Relaxed structures from a DFT study of As on N's site next to Be on Ga's site in GaN (P63mc)

They can include metastable forms, forms that only their symmetry keeps from distorting, and reference structures, such as a clean host or a free molecule. Many lattices were held, and may come from another functional. Learned potentials proposed many of the starting structures, and made any amorphous part.

A supercell with the defect (1 As, 1 Be, 77 Ga and 77 N atoms, charge -1), relaxed in r2SCAN:
156
Lattice="11.1438 -2.7574 5.1846 -1.592 -8.2721 10.3692 6.3679 -5.5148 -10.3692" pbc="T T T"
N 7.963 -6.432 -8.436
Ga 6.349 -7.365 -7.844
N 6.329 -7.378 -5.913
N 9.595 -7.38 -5.91
N 12.74 -7.352 -5.826
N 4.811 -4.596 -5.806
Ga 7.961 -6.435 -5.44
Ga 6.364 -9.181 -5.191
Ga 9.558 -9.184 -5.19
Ga 4.784 -6.44 -5.18
Ga 11.139 -6.442 -5.178
N 15.913 -9.178 -3.256
N 6.319 -9.255 -3.238
N 9.595 -9.254 -3.236
N 12.75 -9.195 -3.231
N 4.687 -6.444 -3.23
N 11.233 -6.442 -3.227
As 7.959 -6.232 -3.188
N 3.217 -3.684 -3.22
N 6.448 -3.635 -3.174
Ga 4.741 -10.149 -2.591
Ga 7.956 -10.094 -2.596
Ga 11.175 -10.147 -2.589
Ga 14.34 -10.109 -2.594
Ga 12.796 -7.354 -2.583
Ga 15.95 -7.35 -2.579
Ga 4.856 -4.594 -2.593
Ga 6.187 -7.458 -2.517
Ga 9.732 -7.457 -2.516
Be 7.962 -4.242 -2.458
N 7.961 -4.517 -0.695
N 6.368 -12.862 -0.648
N 4.762 -10.112 -0.639
N 7.956 -10.098 -0.642
N 11.148 -10.117 -0.634
N 14.328 -10.109 -0.642
N 3.165 -7.356 -0.63
N 6.323 -7.379 -0.572
N 9.601 -7.376 -0.571
N 12.764 -7.353 -0.628
N 4.786 -4.6 -0.637
N 11.142 -4.596 -0.629
N 3.189 -1.837 -0.644
Ga 7.96 -6.383 -0.094
Ga 4.764 -11.95 -0.016
Ga 11.145 -11.951 0.009
Ga 7.966 -11.939 -0.021
Ga 14.329 -11.946 0.002
Ga 6.358 -9.208 0.031
Ga 9.553 -9.206 0.03
Ga 12.737 -9.192 0.003
Ga 4.755 -6.428 0.024
Ga 11.173 -6.427 0.023
Ga 14.359 -6.439 0.015
Ga 3.194 -3.686 -0.023
Ga 6.383 -3.666 -0.017
Ga 1.594 -0.918 -0.019
N 9.562 -14.692 1.935
N 4.772 -11.937 1.925
N 7.975 -11.937 1.923
N 7.958 -6.427 1.904
N 3.183 -3.693 1.926
N 6.36 -3.671 1.949
N 9.551 -3.682 1.95
N 11.132 -11.952 1.964
N 14.307 -11.956 1.958
N 3.175 -9.191 1.963
N 6.361 -9.205 1.976
N 9.536 -9.2 1.975
N 12.697 -9.192 1.954
N 1.586 -6.437 1.961
N 4.765 -6.433 1.971
N 11.161 -6.431 1.971
Ga 6.373 -12.835 2.53
Ga 3.207 -1.852 2.53
Ga 9.537 -12.865 2.609
Ga 12.719 -12.873 2.603
Ga 4.766 -10.114 2.61
Ga 7.951 -10.12 2.618
Ga 11.123 -10.113 2.607
Ga 14.269 -10.113 2.6
Ga 3.177 -7.354 2.601
Ga 12.756 -7.355 2.59
Ga 6.376 -7.35 2.57
Ga 9.543 -7.345 2.565
Ga 1.591 -4.593 2.585
Ga 4.776 -4.592 2.59
Ga 7.953 -4.601 2.566
Ga 11.144 -4.59 2.587
Ga 6.365 -1.838 2.589
N 6.372 -12.821 4.444
N 14.321 -15.625 4.531
N 9.547 -7.354 4.526
N 12.74 -7.36 4.539
N 6.374 -7.35 4.53
N 1.593 -4.587 4.542
N 4.78 -4.597 4.542
N 7.957 -4.598 4.528
N 11.143 -4.594 4.541
N 9.527 -12.868 4.567
N 12.722 -12.867 4.556
N 1.595 -10.113 4.551
N 4.775 -10.113 4.559
N 7.956 -10.119 4.564
N 11.134 -10.116 4.557
N 3.182 -7.35 4.552
Ga 12.736 -14.708 5.189
Ga 4.824 -11.956 5.246
Ga 11.123 -11.955 5.204
Ga 14.317 -11.95 5.195
Ga 3.187 -9.192 5.189
Ga 6.368 -9.185 5.187
Ga 9.542 -9.19 5.187
Ga 12.723 -9.194 5.194
Ga 1.59 -6.427 5.185
Ga 4.784 -6.436 5.175
Ga 7.962 -6.432 5.174
Ga 11.143 -6.443 5.158
Ga 6.371 -3.677 5.181
Ga 9.543 -3.675 5.165
Ga 7.92 -11.96 5.251
N 12.777 -14.703 7.142
N 3.177 -9.172 7.137
N 6.373 -9.164 7.138
N 9.559 -9.174 7.138
N 4.792 -6.451 7.127
N 1.589 -6.425 7.136
N 7.969 -6.426 7.13
N 11.147 -6.446 7.106
N 11.117 -11.956 7.154
N 7.886 -11.91 7.2
Ga 9.478 -12.865 7.783
Ga 12.719 -12.867 7.783
Ga 1.603 -10.114 7.771
Ga 4.778 -10.087 7.776
Ga 7.961 -10.09 7.779
Ga 11.133 -10.115 7.778
Ga 0.002 -7.354 7.767
Ga 3.186 -7.341 7.765
Ga 6.38 -7.348 7.779
Ga 9.557 -7.346 7.772
N 4.774 -10.085 9.732
N 7.965 -10.087 9.738
N 11.146 -10.108 9.733
N 3.187 -7.34 9.716
N 6.37 -7.344 9.733
N 9.551 -7.349 9.726
Ga 11.141 -11.952 10.365
Ga 7.946 -11.941 10.355
Ga 3.189 -9.176 10.356
Ga 6.368 -9.184 10.37
Ga 9.552 -9.186 10.368
N 11.15 -11.952 12.321
N 6.363 -9.19 12.324
N 9.54 -9.217 12.32
Ga 7.947 -10.124 12.951
